First-principles data

r²SCAN molecular dynamics run on α-cristobalite SiO2(101) with 4.9 Si-H per nm², recoil ejection of SiH from the surface, recoil: 23.13 eV to whole SiH, direction: outward normal, Si-O bonds to surface: 3, depth of group's Si below highest atom: 1.35 Å, cell: 1.63 nm², temperature: 0 K, one trajectory finished: force pulling the SiH back (at 55.09 fs) = 0.95 eV/Å, force pulling the SiH back (at 69.96 fs) = 0.68 eV/Å, force pulling the SiH back (at 86.58 fs) = 0.20 eV/Å